Calculated properties

Task: estimate the r²SCAN+rVV10 result for polar orthorhombic Hf₀.₅Zr₀.₅O₂ (space group 29) with cation-site Sr at 3.12% and compensating O vacancies on 1.56% of the O sublattice (biaxially strained (-3%) (111) film, single Zr₁₆Hf₁₅SrO₆₃ SQS, coherent polarization reversal, O-crossing path through Pbcm (cation planes traversed)).
Answer: transition-state cell volume normalised by the number of cation sites 32.15 Å^3 and calculated band gap (at the transition state) 3.92 eV

Task: estimate the RPBE result for diffusion of the pair of substitutional Mg and a vacancy on Si sites along the (112)[1-10] symmetric tilt grain boundary in C11b MoSi2 (remark: not checked against measurements).
Answer: point-defect segregation energy from bulk MoSi₂ (negative if exothermic) -2.17 eV

Q: What does LAK on r²SCAN geometries give for a Ga atom (bonded to 5 O; 3.66 Å from the defect) at an O vacancy (charge 0; the missing O was bonded to 3 Ga; nearest metals Ga at 1.5 Å, Ga at 1.6 Å, Ga at 2.1 Å, Ga at 3.6 Å and Ga at 3.7 Å) in amorphous Ga-Zn-O with Ga:Zn = 5:1 (remark: such values missed their lab check; a learned potential made the glass)?
A: The ⁷¹Ga quadrupolar coupling constant C_Q is 12.8 MHz.

Q: What does r²SCAN ΔSCF give for a Ga atom (neighbours O at 1.82, 1.82, 1.87 and 1.91 Å; nearest metal Ga at 2.89 Å; 2.25 Å from the defect) at interstitial H (charge +1; as a hydroxyl; nearest metals Ga at 2.2 Å, Zn at 2.4 Å, Zn at 2.6 Å, Ga at 2.9 Å and In at 2.9 Å) in amorphous oxide with a metal composition of In:Ga:Zn = 2:1:3 (remark: not checked against measurements; a learned potential made the glass; without the cell's charged background, about 0.2 eV higher per unit of positive charge)?
A: The ΔBE(Ga 2p) relative to the Ga mean in the defect-free film is 0.34 eV.

Task: estimate the TASK on r²SCAN+rVV10 geometries result for a short-circuited IrO₂(100)/Hf₀.₅Zr₀.₅O₂(001)/IrO₂(100) capacitor with a polar Pca2_1 film and O-terminated electrodes (8 cation planes thick, ordered alloy, rutile IrO2 strained to fit the film, abrupt single-domain model, polarization counted from cubic fluorite, with 1/2 O removed and 1/2 F added for each outermost cation at its top interface, polarized away from the top interface) (remark: not checked against measurements; the reference film became distorted at an interface).
Answer: top-interface n-type SBH change from its stoichiometric value -0.80 eV

Q: What does HSE06 on r²SCAN geometries give for an In atom (bonded to 5 O; to 6 O without the defect; 2.36 Å from the defect) at an O vacancy holding one H (charge +1; as H on metal; the missing O was bonded to 2 In and 2 Zn; nearest metals Zn at 1.9 Å, Zn at 2.0 Å, In at 2.2 Å, In at 2.4 Å and Ga at 3.3 Å) in amorphous oxide with a metal composition of In:Ga:Zn = 5:1:3 (remark: such values missed their lab check, which had only other elements; a learned potential made the glass; the sign means little, as η is near 1)?
A: The ¹¹⁵In quadrupolar coupling constant C_Q is 201 MHz.

Q: What does HSE06 give for As on N's site next to Ca on Ga's site in wurtzite GaN (space group P63mc) (charge +2, spin 1/2, about C1 symmetry, nucleus: N with 3 Ga at 1.89 to 1.94 Å and 1 Ca at 2.17 Å, 3.13 Å from the atom with the most spin)?
A: The isotropic part of the nitrogen-14 hyperfine tensor is 8.90 MHz, the ¹⁴N anisotropic hyperfine constant b (A∥ = a + 2b) is 4.24 MHz, the quadrupolar coupling constant CQ for nitrogen-14 is -2.41 MHz, the quadrupolar asymmetry parameter ηQ is 0.15, the net spin within the atom's Voronoi cell is 0.081 electrons and the net s-electron spin within the atom's projector augmented-wave sphere is 0.004 electrons.

Task: estimate the RPBE + transition-state theory with a kT/h prefactor result for an O vacancy near the interface of SiO₂ on Si₀.₇₅Ge₀.₂₅(001) at the in-plane lattice constant of Si (5.7 Å into the amorphous SiO2 from interface 1, total charge 0, reaction: Si-Si + a free H atom → Si• + H-Si, or a bridge of H) (remark: one path at one site in one model; not checked against measurements).
Answer: decadic logarithm of the ZPVE-corrected rate constant of the reverse reaction in s⁻¹ at 125 °C 1.1 and decadic logarithm of the ZPVE-corrected rate constant of the reverse reaction in s⁻¹ at 400 °C 6.2

Task: estimate the HSE06 result for Ta at the Al position in sapphire (Al₂O₃) (charge -3, spin 1/2, about C1 symmetry, nucleus: O with 3 Al at 1.80 to 2.10 Å and 1 Ta at 2.15 Å, 2.15 Å from the atom with the most spin) (remark: this charge is never the stable one).
Answer: smallest-magnitude principal value of the ¹⁷O hyperfine tensor -8.50 MHz, ¹⁷O principal hyperfine coupling constant (middle by magnitude) -9.53 MHz, ¹⁷O A-tensor eigenvalue of largest magnitude -28.8 MHz and core-polarization contribution to the ¹⁷O isotropic hyperfine coupling constant 4.38 MHz

Task: estimate the HSE06 on r²SCAN+rVV10 geometries result for t-ZrO₂:Pr (P42/nmc) with 18.8% Pr on the cation sublattice and 4.69% charge-compensating V_O on the O sublattice (cell and ions relaxed to zero stress, single Zr₂₆Pr₆O₆₁ SQS cell) (remark: the same calculation in r2SCAN+rVV10 missed its lab check; the tetragonal cell is distorted, and is tetragonal only on average; nearer to cubic than to tetragonal).
Answer: ΔE vs. monoclinic (P2_1/c) -71.5 meV per formula unit

Task: estimate the harmonic transition-state theory on rev-vdW-DF2 result for the reaction AlH(acac)* → AlH* + acac* on Al/Cu-terminated η2-CuAl(001) (axes b < c < a) (acac: acetylacetonate) (remark: this method missed its lab check on barriers; a much lower path may exist; DFT didn't follow the whole path).
Answer: log10 of the forward rate coefficient in s⁻¹ at 200 °C -2.0, log10 of the forward rate coefficient in s⁻¹ at 300 °C 1.0, log10 of the forward rate coefficient in s⁻¹ at 400 °C 3.1 and log₁₀(k_−1/s⁻¹), reverse step, per site with θ = 1 for each reacting adsorbate, T = 300 °C 6.7

Q: What does binary-encounter-Bethe (BEB) theory on Hartree-Fock orbitals with an ωB97M-V threshold give for gaseous SnH2Ph (name: dihydrido(phenyl)tin) (remark: this method missed its lab check)?
A: The peak value of the total electron ionisation cross-section Q_ion is 17.2 Å².

Task: estimate the PBEsol ΔSCF on r²SCAN+rVV10 geometries result for a C atom (in CH3In; bonded to 3 H and In) of reacted InMe3 (split into CH3In (on N) and 2 × CH3 (on Si)) on bare β-Si₃N₄ (10-10) surface (θ = 0.76 nm⁻²) (remark: its lab check passed, but had no case like this; other products may be lower).
Answer: C 1s BE (vs. E_vac of the adsorbate-free surface, one-point calibration to experiment) 290.87 eV

Q: What does RPBE ΔSCF on r²SCAN+rVV10 geometries give for a surface Al atom (bonded to 6 Ru and 4 Al, and to 2 C of the adsorbate; 0.2 Å below the adsorbate-free surface's top heavy atom) beside intact adsorbed (benzene)(1,3-cyclohexadiene)ruthenium on bare, unpassivated (110) RuAl (θ = 1.00 nm⁻²) (remark: its lab check passed, but had no case like this; partly dissociated, with a bond stretched by over 18%; at best metastable, as a reacted form is lower)?
A: The ΔEB(Al 2p3/2) relative to the substrate line is 0.40 eV.

Task: estimate the HSE06 result for Ag at the In position in zinc-blende InSb (space group F-43m, No. 216) (remark: a further charge may be stable; this method missed its lab check).
Answer: most positive thermodynamically stable charge state 0.00 e

Task: estimate the binary-encounter-Bethe (BEB) theory on G0W0 levels//ωB97X-D3(BJ) result for gaseous Si(SiH3)3 (name: tris(silyl)silicon) (remark: not checked against measurements).
Answer: Maxwellian-averaged ionization rate coefficient at an electron temperature of 2 eV 8e-16 m³/s, Maxwellian-averaged ionization rate coefficient at an electron temperature of 3 eV 5.7e-15 m³/s, Maxwellian-averaged ionization rate coefficient at an electron temperature of 5 eV 3.4e-14 m³/s and Maxwellian-averaged ionization rate coefficient at an electron temperature of 10 eV 1.6e-13 m³/s

Task: estimate the r²SCAN-D4/SMD//B3LYP-D4 result for the wet-etch step in which H₃PO₄ in water breaks the Si-O bond of the SiO₂ cluster model Si(OH)₃-OSi(OH)₃ (no added explicit waters, c(etchant) = 1 mol dm⁻³, via an associative pathway) (remark: this method missed its lab check; the vibrations don't confirm a saddle).
Answer: relative free energy of TS2 at 25 °C (Si-O cleavage, separated reactants taken as zero) 65.7 kJ mol⁻¹

Q: What does r²SCAN+rVV10 give for Mg/W co-doped zinc-blende AlN (37.5% Mg and 12.5% W, as fractions of cation sites) (cell and ions relaxed to zero stress, single Al₂₄Mg₁₈W₆N₄₈ SQS cell)?
A: The average Bader charge per Al atom is 2.48 e, the average Bader charge per Mg atom is 1.69 e, the average Bader charge per W atom is 2.44 e and the average Bader charge per N atom is -2.18 e.

Task: estimate the HSE06 result for Cu on Sn's site in rutile SnO2 (space group P42/mnm) (charge 0, spin 3/2, about C2v symmetry, nucleus: Sn with 6 O at 2.05 to 2.09 Å, 3.15 Å from the atom with the most spin, mean of 2 alike) (remark: the ground state is unsure; the isotropic part lacks core polarization).
Answer: isotropic ¹¹⁹Sn hyperfine coupling constant A_iso 71.9 MHz and anisotropic ¹¹⁹Sn hyperfine coupling constant b (A∥ = a + 2b) -1.13 MHz

Q: What does rev-vdW-DF2 give for CHC* on Si-terminated NiSi₂(111) precovered with 15.6 Si*/nm² (supercell area of 1.15 nm²) (remark: the surface itself rearranges; the layer rearranges into a lower form than its reference)?
A: The q_ads (Bader) is -0.80 e, the change in work function due to adsorption is -0.46 eV and the highest-frequency harmonic mode of the adsorbate is 3367 1/cm.

Q: What does HSE06 ΔSCF on r²SCAN+rVV10 geometries give for a surface O atom (bonded to 2 H and 2 La; donating 2 H bonds to O; 0.3 Å above the adsorbate-free surface's top heavy atom) beside reacted acetic acid (split into C2H3O2 (on La) and H (on O)) on hydroxylated (0001) surface of hexagonal La₂O₃ with 10.0 OH groups per nm² (θ = 0.83 nm⁻²) (remark: its lab check passed, but had no case like this; one of several forms of this termination; the surface is metastable, as it has a lower form; other products may be lower; a little less sure, as it converged slowly)?
A: The O 1s BE (vs. E_vac of the adsorbate-free surface, one-point calibration to experiment) is 536.12 eV.

Task: estimate the LAK on r²SCAN geometries result for an O atom (neighbours Ga at 1.89 Å (which has 4 O), Ga at 1.92 Å (4 O), Zn at 2.10 Å (4 O); 1.84 Å from the defect) at an O vacancy holding one H (charge +1; as H on metal; the missing O was bonded to 2 Ga and 1 Zn; nearest metals Ga at 1.7 Å, Zn at 2.2 Å, Ga at 2.2 Å, Zn at 2.8 Å and Ga at 3.2 Å) in amorphous In-Ga-Zn oxide (In:Ga:Zn = 2:3:1) (remark: such values missed their lab check; a learned potential made the glass; includes a lasting rearrangement of the glass).
Answer: NQCC C_Q for ¹⁷O 3.74 MHz and ηQ 0.30

Q: What does r²SCAN on HSE06 geometries give for W at the Hf position neighboring Al at the Hf position in monoclinic HfO₂ (charge 0, spin 1/2, about C1 symmetry, nucleus: O with 1 W at 1.93 Å and 2 Hf at 2.16 Å, 1.93 Å from the atom with the most spin) (remark: in a test radical the isotropic part was over 25% off the all-electron value)?
A: The ¹⁷O isotropic hyperfine coupling constant is -0.87 MHz and the electron–nuclear dipolar coupling constant T for ¹⁷O (A∥ = A_iso + 2T) is -5.51 MHz.

Q: What does LC-ωPBE-D3(BJ)/SMD//B3LYP-D4 give for hydrolytic cleavage of the germanium–silicon bond of the SiGe model compound Ge(SiH₃)₂(OH)-SiH₃ facilitated by aqueous NH₃ (3 additional explicit water molecules, 1 M etchant, associative mechanism) (remark: this method missed its lab check; ωB97M-V's barriers for Ge and SiGe are far above those from measured etch rates)?
A: The effective activation Gibbs energy at 25 °C (maximum rise above the lowest preceding minimum, reactants included) is 130.3 kJ mol⁻¹ and the log10(k_Eyring/s⁻¹) per bond at 25 °C with 1 mol/L etchant is -10.0.